Computed values

## monoclinic HfO2, (Nb_Hf–V_O) defect complex, charge -1, spin 1, on the O site with 4 Hf at a mean 2.20 Å, about C1 symmetry, nucleus: Nb with 6 O at 2.12 to 2.26 Å, part of the defect and with the most spin
r2SCAN on HSE06 geometries results
remark: not checked against measurements
quadrupole coupling eQVzz/h of ⁹³Nb: -27.2 MHz

## sapphire (Al2O3), Nb_Al defect, charge +1, spin 1/2, about C1 symmetry, nucleus: Nb with 6 O at 1.90 to 2.09 Å, part of the defect and with the most spin
DD-PBE0 on HSE06 geometries results
remark: not checked against measurements
quadrupole coupling eQVzz/h of ⁹³Nb: -93.6 MHz